DFT results

Calculations on gaseous Ti(NHMe)(NMe2)3 (name: tris(dimethylamido)(methylamido)titanium) with ωB97M-V//ωB97X-D3(BJ) yield a Ti 3d character of the excess-electron orbital in the relaxed anion of 92 % and a √⟨r²⟩ of the excess-electron orbital at the anion's equilibrium structure of 1.2 Å.